Sr2Hg3Al (P-6m2) was studied in AM05, where its mean density of states in a window of roughly ±0.4 eV centred on E_F equals 0.497 states/eV per atom.
trigonal Nb4Ta2C3N3 (P-3m1) was studied in SG4, where its mean density of states in a window of roughly ±0.4 eV centred on E_F equals 0.325 states/eV per atom.
A neutral Ti-on-Ga antisite in rhombohedral GaTi2C (R-3m) (28-atom simulation cell) was studied in HISS, where its mean density of states in a window of roughly ±0.4 eV centred on E_F equals 0.398 states/eV per atom.
Within DD-r²SCANH, triclinic Bi2CN17 (P1) (near configuration) is found to have a theoretical largest gap near E_F of 2.251 eV, a theoretical E_gap (HOMO-LUMO) of 2.251 eV, a net spin magnetisation per cell of 2 μ_B and a maximum spin magnetic moment on a single atom of 0.519 μ_B.